Calculated properties

- Rb₃La₂PuO₆ (rubidium lanthanum plutonium oxide) (C2/m, No. 12): r2SCAN+U plutonium 6d occupation number per atom 1.2, VBM-referenced center of mass of the occupied Pu 6d partial DOS -3.78 eV, plutonium 5f occupation number per atom 5.2, VBM-referenced center of mass of the occupied Pu 5f partial DOS -0.57 eV, oxygen 2p occupation number per atom 4.9, VBM-referenced center of mass of the occupied O 2p partial DOS -3.35 eV
- Cs₂BeGeO₄ (Fddd, No. 70): r2SCAN shifted to the HSE06 gap na(589 nm) 1.70, index of refraction for b-polarized light (589 nm) 1.67, index of refraction along c at a wavelength of 589 nm 1.66
- PdCu₂Au₂Zn₂ intermetallic (C2/m, No. 12): r²SCAN mean imaginary dielectric constant ε₂ due to interband transitions at wavelengths of 800 to 2500 nm 25
- K₃NbS₄ (potassium niobium sulfide) (Pnma, No. 62): r2SCAN+rVV10 a-axis electron effective mass 1.8 mₑ, me* along c 2.6 mₑ, electron effective mass along [010] 3.6 mₑ
- CsHgAuS2 (Cmme): r2SCAN+rVV10 shifted to the HSE06 gap refractive index in the long-wavelength limit 2.40, electronic dielectric constant 5.74, real part of the complex refractive index at 589 nm 2.59, Δn (long-wavelength limit) 0.118, optical anisotropy Δn (589 nm) 0.141, absorption threshold for vertical transitions at α = 1 μm⁻¹ 2.69 eV
- Mg₅In₂ intermetallic (Ibam, No. 72): r²SCAN mean Bader effective charge QB of Mg 1.36 e, mean Bader effective charge QB of In -3.39 e
- La₄Sn₂Sb (lanthanum tin antimonide) (I4̄2d, No. 122): r²SCAN modulus of rigidity 27.2 GPa, Young's modulus of elasticity 69.3 GPa, Poisson's ratio 0.28, D_calc 6.44 g/cm³, bulk modulus under hydrostatic loading 51.4 GPa, universal elastic anisotropy index 0.21
- SnGe₂O₆ (C2/c, No. 15): r²SCAN tin 5s occupation number per atom 0.6, VBM-referenced center of mass of the occupied Sn 5s partial DOS -6.68 eV, tin 5p occupation number per atom 0.9, VBM-referenced center of mass of the occupied Sn 5p partial DOS -3.94 eV, germanium 4s occupation number per atom 0.5, VBM-referenced center of mass of the occupied Ge 4s partial DOS -7.34 eV